Calculated properties

According to r2SCAN+rVV10, a zero-bias junction of w-Al0.86Sc0.14N(0001) with Ta-terminated TaN(111) on both sides (film thickness 8 cation layers, ordered zigzag chains of the minor cation, B1-TaN constrained to the film's in-plane lattice, abrupt junctions, one domain, polarization away from the junction considered) (remark: not checked against measurements; an electrode reconstructed) has a Sc(film)–Ta(electrode) contacts per unit interface area of 6.6 per nm², a closest Sc(film)···Ta(electrode) contact of 3.05 Å, a ⟨d⟩ of Sc(film)–Ta(electrode) contacts of 3.38 Å, an Al(film)–Ta(electrode) contacts per unit interface area of 26.3 per nm², a closest Al(film)···Ta(electrode) contact of 3.05 Å and a ⟨d⟩ of Al(film)–Ta(electrode) contacts of 3.22 Å.